N at the symmetric (11-23)[1-100] tilt GB in Ru (hcp), GB solute coverage = 1.21 atoms nm⁻²
functional: RPBE
remark: the same calculation in r2SCAN missed its lab check
ΔE_seg of the lowest-energy segregation site vs. the most stable bulk Ru site (negative = favourable): -1.42 eV